Computed values

According to r²SCAN+rVV10, Hg2SnSiAs4 [I-4] has a formation energy per atom of -0.03 eV/atom.
At the PET-MAD-S 1.6 (machine-learned potential) level, Ga4BP5 [I-4] shows a formation energy per atom of -0.44 eV/atom.
According to r2SCAN meta-GGA, nickel(II) stannate [R-3] has a formation energy per atom of -1.53 eV/atom.
At the DFT (PBEsol) level, LaAu4ZnIn [I-4m2] (remark: without LO-TO splitting) shows a maximum zone-center phonon frequency (no LO-TO splitting) of 206 cm⁻¹.